Calculated properties

1. Ca3Au3Al (space group C2/m): r²SCAN energy of formation -0.77 eV per atom
2. TlPbErCl6 (space group P-31c): r2SCAN+rVV10 energy of formation -1.93 eV per atom
3. Ba2LaTe3 (space group C2/m): r2SCAN+rVV10 energy of formation -1.99 eV per atom
4. InRuI6 (space group C2): r2SCAN+rVV10 energy of formation -0.38 eV per atom
5. TiMo2Al (space group F-43m): r²SCAN energy of formation -0.22 eV per atom
6. Rb7AuO2I2 (space group Imm2): r2SCAN+rVV10 energy of formation -1.10 eV per atom
7. ZnSn2Br6 (space group C2/c): r2SCAN+rVV10 energy of formation -0.84 eV per atom
8. Sr2InRuO6 (space group C2/m): r²SCAN energy of formation -2.22 eV per atom
9. KAu(SO4)2 (space group P-1): r²SCAN energy of formation -1.32 eV per atom
10. BaVTe3 (space group Cmc21): r2SCAN+rVV10 energy of formation -1.05 eV per atom
11. Mg2NiIn (space group P4/mmm): r²SCAN energy of formation -0.12 eV per atom
12. Ba2Pd4ZnIn3 (space group P-4m2): r²SCAN energy of formation -0.63 eV per atom
13. MnCu7 (space group Fm-3m): r²SCAN energy of formation 0.01 eV per atom
14. Ba2AuSb2 (space group C2/m): r2SCAN+rVV10 energy of formation -1.07 eV per atom
15. MoPd4Pt3 (space group Pmmn): r²SCAN energy of formation -0.17 eV per atom
16. ErMn12 (space group I-4m2): r²SCAN energy of formation -0.03 eV per atom
17. ordered Rb0.5K0.5BiS2 (space group C2): r2SCAN+rVV10 energy of formation -0.88 eV per atom
18. C14H15ClN2OPd (space group P-1): r2SCAN+rVV10 energy of formation -0.09 eV per atom
19. Ba(PF6)Cl (space group R3m): r²SCAN energy of formation -3.10 eV per atom
20. Pd5AuP2 (space group Immm): r²SCAN energy of formation -0.41 eV per atom
21. ZnC6H2O4N2·2H2O (space group P-1): r2SCAN+rVV10 energy of formation -0.73 eV per atom
22. SrFe2(PO4)2 (space group P2_1/c): r2SCAN+U energy of formation -2.53 eV per atom
23. CaIn2Bi (space group P4/mmm): r2SCAN+rVV10 energy of formation -0.46 eV per atom
24. BaSr5Ca6 (space group Immm): r²SCAN energy of formation 0.03 eV per atom
25. Y7S (space group Cmcm): r²SCAN energy of formation -0.47 eV per atom
26. Sc8Ge3SeS4 (space group R-3m): r²SCAN energy of formation -1.66 eV per atom
27. MgCoO3 (space group Pnma): r2SCAN+U energy of formation -1.69 eV per atom
28. Hf2Fe2CoRhAl2 (space group P-4m2): r²SCAN energy of formation -0.51 eV per atom
29. Y2CoIr2 (space group Immm): r²SCAN energy of formation -0.68 eV per atom
30. Cs3LiTi7O16 (space group P1): r²SCAN energy of formation -3.10 eV per atom
31. Fe2RuZnC (space group P4/mmm): r²SCAN energy of formation 0.09 eV per atom
32. Y6IrO12 (space group R-3): r²SCAN energy of formation -3.26 eV per atom